Simulation summary

[r2SCAN+U] CoNiMgF6 [P-31c]: effective density of valence states at 300 K = 2.6e+21 per cm³, distance to the next valence band of its spin = 0.00 eV, distance to the valence top of the other spin = 0.69 eV
[r2SCAN+U] TiCeLiO4 [P4/nmm]: effective density of valence states at 300 K = 1.2e+20 per cm³, distance to the next valence band of its spin = 0.04 eV, distance to the valence top of the other spin = 2.94 eV
[r2SCAN+U+rVV10] Fe2CdTlCl8 [P1]: effective density of valence states at 300 K = 4.9e+20 per cm³, distance to the next valence band of its spin = 1.07 eV, distance to the valence top of the other spin = 0.88 eV
[r2SCAN+U] MgMnO3 [R-3]: effective density of valence states at 300 K = 5e+20 per cm³, distance to the next valence band of its spin = 0.11 eV, distance to the valence top of the other spin = 0.41 eV